Computed values

pristine Cu2O(111), surface Cu atom (bonded to H and O; 0.9 Å below the adsorbate-free surface's top heavy atom) beside reacted SiH2(NEt2)2 (split into C8H21N2Si (on Cu and O) and H (on Cu)), coverage 0.81 per nm² by PBEsol ΔSCF on r²SCAN+rVV10 geometries (remark: its lab check passed, but had no case like this; another termination may be more stable; the surface is metastable, as it has a lower form; includes a rearrangement of the slab; its calibration, in a metal, may not carry over; other products may be lower; less sure for a transition metal in a compound) -> Cu 2p3/2 binding energy (referenced to the vacuum level of the adsorbate-free surface, calibrated to one measured line) 937.86 eV
the reaction cyclo[C(CH3)(NCH3)N(CH3)Si]* → SiC(CH3)(NCH3)2* on Co(0001) by rev-vdW-DF2 (remark: not checked against measurements) -> reaction energy at infinite separation of the adsorbed species 0.44 eV
the reactant complex of the gas-phase abstraction Ru(cymene)(chd) + OH → Ru(cyclo[CH2CHCHCHCHCH])(cymene) + H2O, doublet; chd: 1,3-cyclohexadiene, cymene: p-cymene by ωB97M-V//ωB97X-D3(BJ) (remark: not checked against measurements) -> ΔH_298 with respect to the isolated reactants -148.0 kJ/mol
amorphous In-Ga oxide (In:Ga = 1:2), O atom (bonded to 2 In and 1 Ga; 3.34 Å from the defect) at an O vacancy (charge 0; the missing O was bonded to 2 In and 2 Ga; nearest metals Ga at 1.5 Å, In at 1.8 Å, In at 2.2 Å, Ga at 2.5 Å and Ga at 3.7 Å) by HSE06 on r²SCAN geometries (remark: such values missed their lab check; a learned potential made the glass) -> ¹⁷O quadrupolar coupling constant C_Q 4.97 MHz
insertion reaction CuI + SiF2 → Cu(SiF2I) in the gas phase by ωB97M-V//ωB97X-D3(BJ) (remark: this method missed its lab check on transition metals' reaction enthalpies; a species has a lower, rearranged form) -> ΔH_rxn at 298 K -102.0 kJ/mol, reaction Gibbs energy ΔrG at 100 °C and 1 bar -46.8 kJ/mol, reaction Gibbs energy ΔrG at 200 °C and 1 bar -31.7 kJ/mol, reaction Gibbs energy ΔrG at 300 °C and 1 bar -16.8 kJ/mol, reaction Gibbs energy ΔrG at 400 °C and 1 bar -2.0 kJ/mol
TiAlN2 (I41/amd), phosphorus trapped by the titanium vacancy, P next to 3 N, one Al atom moved from its own site to a site of Ti by r²SCAN (remark: rough, from a coarse k-mesh) -> trace of the relaxation volume tensor 2.4 Å³
α-cristobalite SiO2(101) surface with 4.9 single silanol groups per nm², band of the O-H stretch of OH bonded to Si (one mode per cell) at the reacting site before the step O-SiMe3* + AlMe2(OiPr) → O-AlMe(OiPr)* + SiMe4 (earlier: SiMe3(NMe2) binds at O-H and loses NMe2 as HNMe2), 1.6 nm² cell by PBEsol -> average bond length for the stretching mode 0.975 angstrom
hydroxylated β-Ga2O3(010), with 5.8 terminal OH and 5.8 bridging OH per nm², reaction O-H* + WF6 → O-WF5* + HF (first ligand exchange), 1.37 nm² cell by ωB97M-V//r²SCAN+rVV10 (remark: r2SCAN+rVV10 missed its lab check on barriers; a higher saddle may lie on the way; a lower path may exist; a more strongly bound state lies off this path) -> transition-state energy relative to the adsorbed state 0.68 eV
bilayer of BiTeCl (Te-Bi-Cl from the bottom) in AbC BcA stacking, sites lettered from the bottom, anions in capitals by r²SCAN+rVV10 (remark: not checked against measurements) -> valence band edge Ev relative to the upper vacuum level (at fractional position 0.24 along the line from Γ to K) -7.103 eV, projected weight of the highest-energy valence band state on layer 1 from the bottom 5 %, projected weight of the highest-energy valence band state on layer 2 from the bottom 95 %, conduction band minimum at Γ relative to the top vacuum level -5.837 eV, proportion of the conduction-band-edge state localised in layer 1 from the bottom 94 %, proportion of the conduction-band-edge state localised in layer 2 from the bottom 6 %
Ni(111) with 1.2 I per nm² on its terrace, etch step *NiI + *I → NiI2(g) (the Ni is an adatom, and takes I from the terrace), 0.83 nm² cell by r²SCAN+rVV10 (remark: the open-shell product is less sure) -> ZPE(separated products) − ZPE(reactants) -0.02 eV
hydroxylated tetragonal SrTiO3(001) surface with SrO termination in reconstructed form, carrying OH that bridge two Sr and lattice OH, after 6.6 OH per nm² were exchanged for F, removal of one surface atom as SrF2(g), 1.21 nm² cell by rev-vdW-DF2//r²SCAN+rVV10 (remark: not checked against measurements; an upper bound) -> minimum removal energy over the sites sampled, any ligands coming from the surface 3.92 eV
RuCl2(CO)3* on CsCl-structured RuSi(110), Ru/Si-terminated, precovered with 10.3 H nm⁻², 0.97 nm² cell by optB88-vdW//rev-vdW-DF2 (remark: the same calculation in rev-vdW-DF2 missed its lab check on clean surfaces) -> E_ads (negative if bound) -1.91 eV, ΔΔE_ads vs. clean surface (positive = weaker binding) 1.18 eV
calcium interstitial in amorphous Al3O3N, Fermi level at mid-gap by HSE06 on r²SCAN geometries (remark: not checked against measurements; a learned potential made the glass) -> preferred charge state 2 e
Ti2AlN(10-10) surface (P63/mmc), MAX-phase structure, 15.5 Å slab, relaxed in the 1×1 cell, a corrugated cut whose sides interlock by 0.86 Å, with Al outermost on both sides by r²SCAN -> workfunction 3.96 eV
a-InGaZnO4, surface OH number density = 6.9 per nm², etch step *Zn + *OH + HF(g) + NH3(g) → *Zn-F + H2O(g) + NH3(g) (HF turning OH into H2O, with NH3 as the proton's relay, with its F going to Zn), 1.16 nm² cell by HSE06-D3(BJ)//r²SCAN+rVV10 (remark: not checked against measurements; one patch of a glass that a learned potential made; the product is barely a minimum; the surface is metastable, as it has a lower form) -> energy change from the separated reactants to the products as adsorbed, desorption not included -1.70 eV
(110) surface of CoF2, reaction Co* + 2 F* + 2 CH4(g) → Co vacancy + Co(CH3)2(g) + 2 HF(g) at a top Co atom (originally bonded to 5 F), 1.25 nm² cell by rev-vdW-DF2//r²SCAN+rVV10 (remark: r2SCAN+rVV10 missed its lab check on which materials etch; its electronic state is in doubt) -> total reaction energy per atom removed 6.14 eV